{"compound": "rhombohedral Ti2WRh9", "space_group": "#160", "system": "dilute Ir impurity", "method": "r²SCAN", "solution energy of Ir [eV]": -0.52, "dissolution energy of iridium at saturation [eV]": -0.03, "lattice volume change per dissolved iridium atom [Å³]": 0.5}